First-principles data

C at the Σ3(112)[1$\bar{1}$0] symmetric tilt GB in fcc Cu, interstitial solute, N/A = 1.6 nm⁻² by r²SCAN => minimum C–Cu separation 1.99 Å, C solute Bader net charge -1.02 e, Δδ$_{n}$ (normal expansion, relative to clean GB) 0.10 Å